{"formula": "4H-silicon carbide", "sg": "P6₃mc", "case": "aluminum atom occupying a silicon lattice site paired with a beryllium atom occupying a silicon lattice site, 4H polytype, charge -1, spin 1, on the hexagonal site of Si and the hexagonal site of Si, about C1 symmetry, nucleus: Be with 3 C at 1.78 to 1.90 Å, part of the defect, 2.19 Å from the atom with the most spin", "xc": "HSE06", "remark": "the ground state is unsure", "⁹Be Fermi contact parameter [MHz]": 3.96, "axial component b of the beryllium-9 hyperfine tensor (A∥ = A_iso + 2b) [MHz]": 0.76, "net spin within the atom's Voronoi cell [electrons]": 0.115, "l = 0 projected spin population in the atom's PAW sphere [electrons]": -0.005, "p contribution to the site's PAW-sphere spin magnetisation [electrons]": 0.062}